DFT results

## AlH(CH3)I adsorbed on Al-terminated Al3Ti(110)
r2SCAN+rVV10//rev-vdW-DF2 results
remark: the same calculation in rev-vdW-DF2 missed its lab check
adsorption energy, with more negative values meaning stronger binding: -2.10 eV
E_f (vs. Al(s), CH₄(g), HI(g), H₂(g)): -1.94 eV

## gas-phase DEA channel SiCl(NCO) + e⁻ → SiCl + NCO⁻
PBE0-D3(BJ)//ωB97X-D3(BJ) results
remark: not checked against measurements
E_th (thermochemical, 0 K): 1.26 eV

## InGaZnO₄ (P2/m), platinum on the gallium site, ordered-cation model, N↑ − N↓ equivalent to 0 μB at q = +1 and 1 μB at q = 0
HSE06 + one-dimensional multiphonon theory results
remark: other routes probably dominate; such values missed their lab check badly, and real capture can be far faster
direct multiphonon electron capture cross-section at 300 K, charge state +1: 5.9e-15 cm²
direct multiphonon electron capture cross-section at 150 K, charge state +1: 7.6e-15 cm²
direct multiphonon electron capture cross-section at 450 K, charge state +1: 5.8e-15 cm²
nonradiative electron capture coefficient at 300 K, direct multiphonon emission, for a center initially in charge state +1: 1.4e-07 cm³/s
E_σ for electron capture near 300 K, initial charge state q = +1: 0.00 eV

## indium gallium oxide (amorphous, 3 In per 1 Ga), O atom (bonded to 1 In and 2 Ga; 3.51 Å from the defect) at interstitial H (charge +1; as a hydroxyl; nearest metals Ga at 2.5 Å, In at 2.7 Å, Ga at 2.9 Å, Ga at 3.2 Å and In at 3.2 Å)
HSE06 on r2SCAN geometries results
remark: such values missed their lab check; a learned potential made the glass
¹⁷O quadrupole coupling constant (C_Q): 5.31 MHz